Computed values

Calculations on TaNbZn<sub>4</sub>Tl<sub>2</sub> (P4/mmm, No. 123) (+1% biaxial strain in the (110) plane, other dimensions held) with r2SCAN yield a density of electronic states g(E) within roughly 0.4 eV on either side of the Fermi level of 0.271 states/eV per atom, a strain energy of 2.773 meV/atom and a ⟨σ<sub>∥</sub>⟩ (tension positive) of 2.733 GPa.
Calculations on PbCu<sub>2</sub>O<sub>3</sub> (Pmmn, No. 59) with r2SCAN yield a density of electronic states g(E) within roughly 0.4 eV on either side of the Fermi level of 0.325 states/eV per atom.